Crystal; System; Theory; Remark; Result
amorphous In-Ga-Zn-O (In:Ga:Zn = 1:2:1); O atom (bonded to 2 In and 2 Zn at 1.94 to 2.15 Å), defect-free, quenched sample 1; LAK on r2SCAN geometries; "such values missed their lab check; a learned potential made the glass; the sign means little, as η is near 1"; ¹⁷O QCC (C_Q) 1.35 MHz
amorphous InGaZnO4; "O atom (bonded to 1 In, 1 Ga and 1 Zn; 2.98 Å from the defect) at an O vacancy (charge 0; the missing O was bonded to 2 In and 1 Zn; nearest metals Zn at 1.7 Å, In at 1.8 Å, In at 2.2 Å, Zn at 2.7 Å and Zn at 3.1 Å)"; HSE06 on r2SCAN geometries; "such values missed their lab check; a learned potential made the glass"; ¹⁷O QCC (C_Q) 5.75 MHz
amorphous indium-zinc oxide (1:1 In:Zn); O atom (bonded to 1 In and 3 Zn at 1.94 to 2.29 Å), defect-free, quenched sample 1; DFT (r2SCAN); "such values missed their lab check; a learned potential made the glass"; "¹⁷O QCC (C_Q) -2.18 MHz; electric field gradient asymmetry parameter 0.32"
amorphous In-Ga-Zn-O (In:Ga:Zn = 2:3:1); O atom (bonded to 1 In and 2 Ga at 1.83 to 2.16 Å), defect-free, quenched sample 1; LAK on r2SCAN geometries; "such values missed their lab check; a learned potential made the glass; the sign means little, as η is near 1"; ¹⁷O QCC (C_Q) 3.45 MHz
amorphous indium-gallium oxide (3:1 In:Ga); O atom (bonded to 3 In and 1 Ga at 1.92 to 2.42 Å) (the lower in coupling of 2 such), defect-free, quenched sample 3; DFT (r2SCAN); "such values missed their lab check; a learned potential made the glass"; "¹⁷O QCC (C_Q) -2.51 MHz; electric field gradient asymmetry parameter 0.82"
amorphous In-Ga-Zn-O (In:Ga:Zn = 1:3:6); "O atom (bonded to 1 In and 2 Zn; 3.14 Å from the defect) at an O vacancy (charge +2; the missing O was bonded to 1 In, 2 Ga and 1 Zn; nearest metals Zn at 2.3 Å, In at 2.6 Å, Ga at 2.8 Å, Ga at 2.9 Å and Ga at 3.1 Å)"; HSE06 on r2SCAN geometries; "such values missed their lab check; a learned potential made the glass"; ¹⁷O QCC (C_Q) 4.47 MHz
amorphous In-Ga-Zn-O (In:Ga:Zn = 3:1:1); O atom (bonded to 2 In, 1 Ga and 1 Zn at 1.85 to 2.23 Å), defect-free, quenched sample 2; DFT (r2SCAN); "such values missed their lab check; a learned potential made the glass"; "¹⁷O QCC (C_Q) 2.94 MHz; electric field gradient asymmetry parameter 0.78"
amorphous indium-gallium oxide (1:1 In:Ga); "O atom (bonded to 1 In and 2 Ga; 3.64 Å from the defect) at an O vacancy holding one H (charge +1; as H on metal; the missing O was bonded to 4 In; nearest metals In at 2.2 Å, In at 2.3 Å, In at 2.4 Å, In at 2.5 Å and In at 3.7 Å)"; HSE06 on r2SCAN geometries; "such values missed their lab check; a learned potential made the glass"; ¹⁷O QCC (C_Q) 4.71 MHz
amorphous In-Ga-Zn-O (In:Ga:Zn = 10:1:1); "O atom (bonded to 3 In; 3.66 Å from the defect) at an O vacancy (charge 0; the missing O was bonded to 3 In; nearest metals In at 1.3 Å, In at 1.9 Å, In at 2.5 Å, In at 3.6 Å and In at 3.6 Å)"; HSE06 on r2SCAN geometries; "such values missed their lab check; a learned potential made the glass; includes a lasting rearrangement of the glass"; ¹⁷O QCC (C_Q) 4.48 MHz
amorphous Ga2O3; "O atom (bonded to 3 Ga; 2.83 Å from the defect) at an O vacancy (charge 0; the missing O was bonded to 3 Ga; nearest metals Ga at 1.3 Å, Ga at 1.7 Å, Ga at 3.0 Å, Ga at 3.2 Å and Ga at 3.3 Å)"; LAK on r2SCAN geometries; "such values missed their lab check; a learned potential made the glass; includes a lasting rearrangement of the glass; the sign means little, as η is near 1"; ¹⁷O QCC (C_Q) -4.34 MHz
amorphous In-Ga-Zn-O (In:Ga:Zn = 2:1:1); "O atom (bonded to 2 In and 1 Ga; 1.69 Å from the defect) at interstitial H (charge -1; as a hydroxyl; nearest metals Zn at 2.5 Å, Zn at 2.6 Å, In at 2.6 Å, In at 2.8 Å and Ga at 2.8 Å)"; HSE06 on r2SCAN geometries; "such values missed their lab check; a learned potential made the glass; metals trap two of the electrons, and in HSE06 such forms are almost never as stable as charge +1; includes a lasting rearrangement of the glass"; ¹⁷O QCC (C_Q) 2.80 MHz
amorphous In-Ga-Zn-O (In:Ga:Zn = 5:1:6); O atom (bonded to 2 In and 2 Zn at 1.94 to 2.23 Å), defect-free, quenched sample 4; DFT (r2SCAN); "such values missed their lab check; a learned potential made the glass"; "¹⁷O QCC (C_Q) 1.62 MHz; electric field gradient asymmetry parameter 0.39"